First-principles data

r²SCAN run on N4Na2O12Pd (space group P21/c) finished: average Bader volume of Na = 8.8 Å^3, average Bader volume of Pd = 16.1 Å^3, average Bader volume of N = 5.8 Å^3, average Bader volume of O = 15.1 Å^3
r²SCAN+rVV10 run on Pt4Sb4Sr3 (space group Immm) finished: average Bader volume of Sr = 19.2 Å^3, average Bader volume of Pt = 27.5 Å^3, average Bader volume of Sb = 27.0 Å^3
r²SCAN run on CeKLiO3 (space group P21/m) finished: average Bader volume of K = 20.5 Å^3, average Bader volume of Li = 2.9 Å^3, average Bader volume of Ce = 16.8 Å^3, average Bader volume of O = 18.0 Å^3
r²SCAN+rVV10 run on Br3ClK4 (space group Cmmm) finished: average Bader volume of K = 21.8 Å^3, average Bader volume of Br = 47.2 Å^3, average Bader volume of Cl = 41.4 Å^3
r²SCAN run on HfIrMgPt (space group I-4m2) finished: average Bader volume of Mg = 5.1 Å^3, average Bader volume of Hf = 12.3 Å^3, average Bader volume of Ir = 24.3 Å^3, average Bader volume of Pt = 23.8 Å^3
r²SCAN+rVV10 run on C12H19BiCl2N2 (space group P-1) finished: average Bader volume of N = 9.1 Å^3, average Bader volume of H = 6.7 Å^3, average Bader volume of C = 9.9 Å^3, average Bader volume of Bi = 22.4 Å^3, average Bader volume of Cl = 31.8 Å^3
r²SCAN+rVV10 run on BiCaSr (space group P4/nmm) finished: average Bader volume of Sr = 23.9 Å^3, average Bader volume of Ca = 17.7 Å^3, average Bader volume of Bi = 60.7 Å^3
r²SCAN+rVV10 run on C22H38N2O6S2 (space group P-1) finished: average Bader volume of C = 9.8 Å^3, average Bader volume of H = 6.1 Å^3, average Bader volume of O = 17.4 Å^3, average Bader volume of N = 10.2 Å^3, average Bader volume of S = 5.1 Å^3
r²SCAN run on ScHfRh2 (space group P4/mmm) finished: average Bader volume of Sc = 10.1 Å^3, average Bader volume of Hf = 13.4 Å^3, average Bader volume of Rh = 22.1 Å^3
r²SCAN+rVV10 run on MnOSe (space group Pnma) finished: average Bader volume of Mn = 8.4 Å^3, average Bader volume of O = 12.8 Å^3, average Bader volume of Se = 25.6 Å^3
r²SCAN run on PdSn3Y (space group Cmmm) finished: average Bader volume of Y = 18.6 Å^3, average Bader volume of Pd = 22.9 Å^3, average Bader volume of Sn = 27.4 Å^3
r²SCAN+U run on CoMg14O16Sr (space group Pmmm) finished: average Bader volume of Sr = 12.9 Å^3, average Bader volume of Mg = 4.7 Å^3, average Bader volume of Co = 8.9 Å^3, average Bader volume of O = 14.5 Å^3
r²SCAN run on Ag2GeTeO6 (space group R3) finished: average Bader volume of Ag = 18.1 Å^3, average Bader volume of Ge = 6.2 Å^3, average Bader volume of Te = 8.8 Å^3, average Bader volume of O = 12.9 Å^3
r²SCAN+rVV10 run on Be2Cl8NaTl3 (space group P-3m1) finished: average Bader volume of Na = 8.4 Å^3, average Bader volume of Tl = 31.0 Å^3, average Bader volume of Be = 1.8 Å^3, average Bader volume of Cl = 30.5 Å^3
r²SCAN run on Al2MgZn (space group I-4m2) finished: average Bader volume of Mg = 6.0 Å^3, average Bader volume of Zn = 20.8 Å^3, average Bader volume of Al = 20.4 Å^3
r²SCAN+rVV10 run on Rb3S4Tl2 (space group C2/c) finished: average Bader volume of Rb = 29.8 Å^3, average Bader volume of Tl = 26.7 Å^3, average Bader volume of S = 38.1 Å^3